Ti2MnFe (P4/mmm, No. 123); r2SCAN+SOC; magnetocrystalline anisotropy K: 0.053 MJ/m³; MCA energy: 0.0086 meV per magnetic atom
MnNiAs4 (P2/m, No. 10); r2SCAN+SOC; magnetocrystalline anisotropy K: 0.14 MJ/m³; MCA energy: 0.088 meV per magnetic atom
FeCoIr2 (I-4m2, No. 119); r2SCAN+SOC; magnetocrystalline anisotropy K: -6.74 MJ/m³; MCA energy: -1.1 meV per magnetic atom
MnIrSe4 (P2/m, No. 10); r2SCAN+SOC; magnetocrystalline anisotropy K: 0.23 MJ/m³; MCA energy: 0.17 meV per magnetic atom
Mn8Co (I4/mmm, No. 139); r2SCAN+SOC; magnetocrystalline anisotropy K: 0.096 MJ/m³; MCA energy: 0.0084 meV per magnetic atom
V4Mn3Rh (P4/mmm, No. 123); r2SCAN+SOC; magnetocrystalline anisotropy K: 0.11 MJ/m³; MCA energy: 0.011 meV per magnetic atom
V4FeRh (P4/mmm); r2SCAN+SOC; magnetocrystalline anisotropy K: -0.33 MJ/m³; MCA energy: -0.032 meV per magnetic atom
Ti8CoAg3 (P4/mmm, No. 123); r2SCAN+SOC; magnetocrystalline anisotropy K: -0.0009 MJ/m³; MCA energy: -0.0012 meV per magnetic atom
Fe3Pd3Pt2 (Pmmm, No. 47); r2SCAN+SOC; magnetocrystalline anisotropy K: 1.33 MJ/m³; MCA energy: 0.31 meV per magnetic atom; anisotropy field: 2.8 T; magnetic hardness parameter: 1.07; theoretical limit of the magnetic energy product (BH)_max: 289 kJ/m³
Y2FePdC (P4/mmm); r2SCAN+SOC; magnetocrystalline anisotropy K: -0.21 MJ/m³; MCA energy: -0.12 meV per magnetic atom
Fe3Pt4Ag (P4/mmm, No. 123); r2SCAN+SOC; magnetocrystalline anisotropy K: 5.51 MJ/m³; MCA energy: 1.3 meV per magnetic atom; anisotropy field: 12 T; magnetic hardness parameter: 2.37; theoretical limit of the magnetic energy product (BH)_max: 245 kJ/m³
Co13Rh3 (P-6m2, No. 187); r2SCAN+SOC; magnetocrystalline anisotropy K: -0.44 MJ/m³; MCA energy: -0.039 meV per magnetic atom